{"formula": "Mn2SnSe4", "sg": "P2/m", "xc": "r2SCAN meta-GGA", "max. atomic spin moment ms [μB]": 4.463}
{"formula": "ErWO4", "sg": "Cmmm", "xc": "PBEsol+SOC", "remark": "doubtful", "max. atomic spin moment ms [μB]": 2.492, "largest magnitude of the atomic orbital moment μL [μB]": 3.039}
{"formula": "MgCuF4", "sg": "P21/c", "xc": "r2SCAN meta-GGA", "max. atomic spin moment ms [μB]": 0.797}
{"formula": "CrWCl6", "sg": "R-3", "xc": "HSE06 hybrid DFT", "remark": "not the ground state", "max. atomic spin moment ms [μB]": 2.699}
{"formula": "Ca2LaRuO6", "sg": "P-1", "case": "cell parameters taken from Ba2LaRuO6", "xc": "WC", "max. atomic spin moment ms [μB]": 1.940}
{"formula": "CsNaMoCl6", "sg": "P312", "case": "ε_biax = -2.4% in the (0001) plane", "xc": "HSE06 hybrid DFT", "max. atomic spin moment ms [μB]": 1.709}
{"formula": "PuCl3", "sg": "P63/m", "case": "ε_biax = +4.5% in the (0001) plane", "xc": "WC", "max. atomic spin moment ms [μB]": 4.865}
{"formula": "Rb2VMnF6", "sg": "Fm-3m", "xc": "DFT-LDA", "max. atomic spin moment ms [μB]": 4.781}